Computed values

crystal, system, method, remark, "lg of the uptake rate on surface-oxidised Cu relative to that on SiO2, at 150 °C", "lg of the uptake rate on surface-oxidised Cu relative to that on SiO2, at 250 °C"
"Cu2O(100) (native Cu oxide model, 5.6 bridging OH/nm²) vs. a-SiO2 (4.1 OH/nm²)", "initial uptake of tricarbonyl(trimethylenemethane)ruthenium after the inhibitor acetic acid (100 Pa; a full layer wherever it stays), precursor at 10 Pa", transition-state theory on HSE06-D3(BJ)//r2SCAN+rVV10 (no better than guessing on published processes), "r2SCAN+rVV10 missed its lab check on sticking probabilities; first steps on ideal surfaces, not a film's selectivity; one patch of a glass that a learned potential made; the reference surface relaxed to a lower form; the slab has a lower form; this approach missed its lab check on selectivity; uptake on SiO2 may be too high; uptake on oxidised Cu is rough", -0.4, -0.3